First-principles data

When Sc3Ti5C8 (R-3m, rhombohedral) is calculated with r2SCAN meta-GGA, the logarithmic mean energy of the phonons that couple is 47.0 meV, the London penetration depth without defects in r2SCAN is 40 nm, the coherence length without defects in r2SCAN is 1543 nm and the product of λ and the phonons' mean square energy in r2SCAN is 1049 meV².
When KCuHgSiTe4 (P31, trigonal) (temperature: 300) is calculated with Boltzmann equation in PET-MAD, on a structure that the potential relaxed and DFT didn't, the share of the lattice thermal conductivity that is tunnelling between modes at 300 K by the Boltzmann equation in a learned potential is 42.63 %, the share of the heat-carrying phonons' scattering that is by four-phonon collisions at 300 K by the Boltzmann equation in a learned potential is 15.4 %, the free path beyond which half of the heat is carried at 300 K by the Boltzmann equation in a learned potential is 18.7 nm, the lattice thermal conductivity along a at 300 K by the Boltzmann equation in a learned potential is 0.30 W/(m K), the lattice thermal conductivity along b at 300 K by the Boltzmann equation in a learned potential is 0.30 W/(m K) and the lattice thermal conductivity along c at 300 K by the Boltzmann equation in a learned potential is 0.31 W/(m K).
We ran r2SCAN meta-GGA on Zr4O5N2 (C2/c, monoclinic) and found that its density is 5.95 g/cm³ and its cohesive energy is 7.30 eV/atom.
When RbNbO3 (Cc) is calculated with r2SCAN, of the electrons alone, at long wavelengths, the birefringence is 0.046 and the refractive index is 2.094.
We ran r2SCAN meta-GGA on pseudobrookite Sc2TiO5 and found that its bulk modulus is 176 GPa.
When Zr6WRe2 (Cmcm, orthorhombic) is calculated with revTPSS, the density is 10.46 g/cm³ and the states at Fermi level is 0.90 per eV per atom.
We ran Meep, on r2SCAN on ScIr3B (P4/mbm, tetragonal) and found that its wire-grid extinction ratio at 365 nm is 34.6 dB and its wire-grid transmittance at 365 nm is 65 %.
When GaAl3N4 (Pmn21) is calculated with r2SCAN meta-GGA, the energy of formation is -1.39 eV per atom.
When InPS (Pnma, orthorhombic) is calculated with r2SCAN+rVV10, the density is 4.29 g/cm³, the energy above competing phases is 110 meV/atom and the cohesive energy is 3.49 eV/atom.
When Be3Ti4N6 (R3m, rhombohedral) is calculated with r2SCAN meta-GGA, the logarithmic mean energy of the phonons that couple in r2SCAN is 34.5 meV, the London penetration depth without defects in r2SCAN is 56 nm, the coherence length without defects in r2SCAN is 88 nm, the spread of the superconducting gap over the Fermi surface in r2SCAN is 36 % and the product of λ and the phonons' mean square energy in r2SCAN is 1020 meV².
When zinc blende boron phosphide is calculated with r2SCAN meta-GGA, the lattice thermal conductivity in its best direction at 300 K by the Boltzmann equation in r2SCAN is 469.91 W/(m K).
We ran r2SCAN+rVV10 on ordered Na0.5Li0.5Ga3SnP4 (P3m1, trigonal) and found that its bulk modulus is 61 GPa.